Simulation summary

Within GGA-PBEsol, a film, in (110) orientation, of EuIn4 (thickness ≈ 9 Å, Sn substituted for the outermost In) is found to have a magnetic moment of 1.40 μB/atom.
Within optPBE-vdW, a (100)-oriented RhPt2Zn surface (I4/mmm) (7.7 Å thick layer) is found to have a magnetic moment of 0.00 μB/atom.
The (010) surface of Nb2Co3Cu (Ama2) (12.3 Å film) was studied in r²SCAN, where its magnetic moment equals 0.94 μB/atom.
Within r²SCAN, a (001)-oriented K2IrO4 surface (C2/m) (17.4 Å thick layer) is found to have a magnetic moment of 0.14 μB/atom.
Within HSE, CoNiCu6 (P3m1) is found to have a magnetic moment of 0.36 μB/atom.
Within GGA-PBEsol, a film, in (100) orientation, of CePd2Si2 (thickness ≈ 8 Å, Sr substituted for the outermost Ce) is found to have a magnetic moment of 0.03 μB/atom.
a (111)-oriented Ta2Co6B surface (Fm-3m) (16.9 Å thick layer) was studied in SOGGA, where its magnetic moment equals 0.15 μB/atom.
Within r²SCAN, a (101)-oriented VRu3Ge2 surface (P4/mmm) (5.7 Å thick layer) is found to have a magnetic moment of 0.00 μB/atom.